Simulation summary

Compound & Symmetry & Functional & Sr-site V$_{zz}$ [×10²¹ V/m²] & EFG asymmetry (Sr) & Unsigned quadrupole coupling constant (QCC) of Sr [MHz] & Highest-frequency Sr NQR line [MHz] \\
\hline
tetragonal Ca$_{12}$Sr & I4/mmm & DFT (r2SCAN) & 1.25 & 0.00 & 9.26 & 1.54 \\